Computed values

Task: estimate the r2SCAN result for a neutral vacant Te site (VTe) (site 4 of 4) in ordered W0.25Mo0.75Te2 (P-6m2) (periodic cell with 36 atoms).
Answer: total magnetic moment per cell 2 Bohr magnetons and highest spin magnetic moment among all atomic sites 0.621 Bohr magnetons

Task: estimate the r2SCAN+rVV10 result for a substitutional Bi impurity at the Mg site (BiMg) (4-fold site) in Ti3Mg2O8 (P63mc) (1 of 4 replaced).
Answer: total magnetic moment per cell 1 Bohr magnetons and highest spin magnetic moment among all atomic sites 0.190 Bohr magnetons

Task: estimate the PBE result for Ba substituting for Y (site 2 of 2) in Y2ScInN4 (Cm) (25% Ba).
Answer: total magnetic moment per cell 1 Bohr magnetons and highest spin magnetic moment among all atomic sites 0.126 Bohr magnetons

Task: estimate the AM05 result for a neutral vacant Si site (VSi) (next to 3 Ge and 1 Si) in ordered Si0.5Ge0.5 (Pmm2) (periodic cell with 32 atoms).
Answer: total magnetic moment per cell 0.037 Bohr magnetons and highest spin magnetic moment among all atomic sites 0.004 Bohr magnetons

Task: estimate the MS2 result for a substitutional O impurity at the F site (OF) (site 2 of 4) in NiMg3F8 (P2/m) (dopant: O, 12.5%).
Answer: total magnetic moment per cell 3 Bohr magnetons and highest spin magnetic moment among all atomic sites 1.788 Bohr magnetons

Task: estimate the PBE result for a neutral Si vacancy in SnSiO4 (P-421m) (24-atom cell).
Answer: total magnetic moment per cell 4 Bohr magnetons and highest spin magnetic moment among all atomic sites 0.527 Bohr magnetons

Task: estimate the LDA result for a neutral vacant Sb site (VSb) (next to 4 Al) in ordered Ga0.4Al0.6As0.6Sb0.4 (Cm) (periodic cell with 30 atoms) (remark: doubtful).
Answer: total magnetic moment per cell 0.413 Bohr magnetons and highest spin magnetic moment among all atomic sites 0.037 Bohr magnetons

Q: What does RPBE give for a neutral vacant Sc site (VSc) in In2AlSc3N6 (P31m) (periodic cell with 36 atoms)?
A: The total magnetic moment per cell is 3.001 Bohr magnetons and the highest spin magnetic moment among all atomic sites is 0.481 Bohr magnetons.

Task: estimate the r2SCAN+D3(BJ)-ATM result for a neutral Al vacancy in wurtzite AlAs (P63mc) (72-atom cell) (remark: doubtful: the moment doesn't fit the electron count, so bands are partly filled on this k-mesh).
Answer: total magnetic moment per cell 1.5 Bohr magnetons and highest spin magnetic moment among all atomic sites 0.290 Bohr magnetons

Task: estimate the PBE+D3(BJ) result for a substitutional In impurity at the Hf site (InHf) in ordered Hf0.5Zr0.5SSe (P3m1) (+2.4% equibiaxial strain parallel to (0001), In doping level 25%) (remark: doubtful).
Answer: total magnetic moment per cell 0.311 Bohr magnetons and highest spin magnetic moment among all atomic sites 0.051 Bohr magnetons

Q: What does PBEsol give for a substitutional N impurity at the O site (NO) (next to 2 Si and 1 Ti) in TiGeSi2O8 (Immm) (1 of 24 replaced)?
A: The total magnetic moment per cell is 1 Bohr magnetons and the highest spin magnetic moment among all atomic sites is 0.543 Bohr magnetons.

Task: estimate the PBE result for a substitutional As impurity at the O site (AsO) (next to 5 Mg and 1 Zn) in ordered Mg0.8Zn0.2O (C2/m) (1 of 15 replaced).
Answer: total magnetic moment per cell 1 Bohr magnetons and highest spin magnetic moment among all atomic sites 0.673 Bohr magnetons

Task: estimate the PBE+D3(BJ) result for a neutral Ga-on-Se antisite defect (GaSe) (site 1 of 2) in gamma-gallium selenide (periodic cell with 52 atoms).
Answer: total magnetic moment per cell 0.996 Bohr magnetons and highest spin magnetic moment among all atomic sites 0.106 Bohr magnetons

Task: estimate the HSE03 result for a substitutional I impurity at the Se site (ISe) (next to 3 Sn) in Sn3ZrSe8 (P-3m1) (dopant: I, 6.25%) (remark: doubtful).
Answer: total magnetic moment per cell 0.000 Bohr magnetons and highest spin magnetic moment among all atomic sites 0.000 Bohr magnetons

Task: estimate the PW91 result for a substitutional Te impurity at the Sb site (TeSb) in HgCsSb (P63/mmc) (1 of 8 replaced) (remark: doubtful: the moment doesn't fit the electron count, so bands are partly filled on this k-mesh).
Answer: total magnetic moment per cell 0.555 Bohr magnetons and highest spin magnetic moment among all atomic sites 0.067 Bohr magnetons

Q: What does r2SCAN give for Co substituting for Fe in rhombohedral BiFeO3 (R3c) (1 in 6)?
A: The total magnetic moment per cell is 1 Bohr magnetons and the highest spin magnetic moment among all atomic sites is 3.746 Bohr magnetons.

Task: estimate the r2SCAN result for a neutral vacant Rb site (VRb) in perovskite-type rubidium niobate (Amm2) (periodic cell with 30 atoms).
Answer: total magnetic moment per cell 0.999 Bohr magnetons and highest spin magnetic moment among all atomic sites 0.108 Bohr magnetons

Q: What does r2SCAN+rVV10 give for a neutral vacant H site (VH) in lithium hydride (R-3m) (-2.4% biaxial strain in the (111) plane, 54-atom supercell)?
A: The total magnetic moment per cell is 1 Bohr magnetons and the highest spin magnetic moment among all atomic sites is 0.033 Bohr magnetons.

Q: What does PBE give for a neutral vacant O site (VO) (next to 1 Mo) in ordered W0.5Mo0.5O3 (P4mm) (periodic cell with 32 atoms) (remark: doubtful)?
A: The total magnetic moment per cell is 0.444 Bohr magnetons and the highest spin magnetic moment among all atomic sites is 0.187 Bohr magnetons.

Q: What does PBEsol give for a neutral vacant Si site (VSi) (site 1 of 2) in ordered Sn0.25Ge0.25Si0.5O2 (Cmm2) (periodic cell with 24 atoms) (remark: doubtful: the cell isn't fully relaxed)?
A: The total magnetic moment per cell is 2.309 Bohr magnetons and the highest spin magnetic moment among all atomic sites is 0.536 Bohr magnetons.

Task: estimate the PBEsol result for a neutral vacant Al site (VAl) in BAlP2 (R3m) (periodic cell with 28 atoms) (remark: doubtful: the moment doesn't fit the electron count, so bands are partly filled on this k-mesh).
Answer: total magnetic moment per cell 0.509 Bohr magnetons and highest spin magnetic moment among all atomic sites 0.047 Bohr magnetons

Task: estimate the r2SCANh result for a substitutional Ga impurity at the Si site (GaSi) (site 2 of 2) in alpha-silicon nitride (1 of 12 replaced) (remark: doubtful).
Answer: total magnetic moment per cell 0.000 Bohr magnetons and highest spin magnetic moment among all atomic sites 0.208 Bohr magnetons

Task: estimate the PBEsol result for a substitutional Mg impurity at the Li site (MgLi) (site 1 of 3) in CrMoLi4O8 (Amm2) (1 of 8 replaced).
Answer: total magnetic moment per cell 1 Bohr magnetons and highest spin magnetic moment among all atomic sites 0.591 Bohr magnetons

Task: estimate the SCAN result for a neutral Te-on-Ge antisite defect (TeGe) in rhombohedral germanium telluride (periodic cell with 32 atoms).
Answer: total magnetic moment per cell 0.039 Bohr magnetons and highest spin magnetic moment among all atomic sites 0.010 Bohr magnetons

Q: What does HSE06 give for a substitutional Fe impurity at the Mo site (FeMo) in 3R-molybdenum ditelluride (dopant: Fe, 8.33%)?
A: The total magnetic moment per cell is 2 Bohr magnetons and the highest spin magnetic moment among all atomic sites is 2.835 Bohr magnetons.

Task: estimate the PBE result for a neutral vacant Ga site (VGa) in AlGaO3 (R32) (periodic cell with 40 atoms).
Answer: total magnetic moment per cell 2.998 Bohr magnetons and highest spin magnetic moment among all atomic sites 0.406 Bohr magnetons

Task: estimate the r2SCAN result for a substitutional P impurity at the O site (P_O) (4-fold site) in manganese pyrovanadate (C2/m) (1 of 21 replaced).
Answer: total magnetic moment per cell 29 Bohr magnetons and highest spin magnetic moment among all atomic sites 3.866 Bohr magnetons

Task: estimate the PBE result for Cd substituting for In in InAlGa2O6 (R3) (1 in 4).
Answer: total magnetic moment per cell 1 Bohr magnetons and highest spin magnetic moment among all atomic sites 0.109 Bohr magnetons

Task: estimate the PBEsol result for a substitutional C impurity at the N site (CN) (site 1 of 7) in In3Sc2Y2N7 (Imm2) (dopant: C, 7.14%) (remark: doubtful: the moment doesn't fit the electron count, so bands are partly filled on this k-mesh).
Answer: total magnetic moment per cell 0.624 Bohr magnetons and highest spin magnetic moment among all atomic sites 0.200 Bohr magnetons

Task: estimate the LDA result for N substituting for S in Ga4Se3S (P3m1) (1 in 4) (remark: doubtful).
Answer: total magnetic moment per cell 0.200 Bohr magnetons and highest spin magnetic moment among all atomic sites 0.023 Bohr magnetons

Q: What does PBEsol give for a neutral Ga-on-As antisite defect (GaAs) (site 3 of 6) in Ga2InAs3 (P3m1) (periodic cell with 36 atoms) (remark: doubtful: the moment doesn't fit the electron count, so bands are partly filled on this k-mesh)?
A: The total magnetic moment per cell is 0.895 Bohr magnetons and the highest spin magnetic moment among all atomic sites is 0.104 Bohr magnetons.

Task: estimate the optB88-vdW result for Br substituting for Te in Bi2TeI (R-3m) (25% Br) (remark: doubtful).
Answer: total magnetic moment per cell 0.199 Bohr magnetons and highest spin magnetic moment among all atomic sites 0.119 Bohr magnetons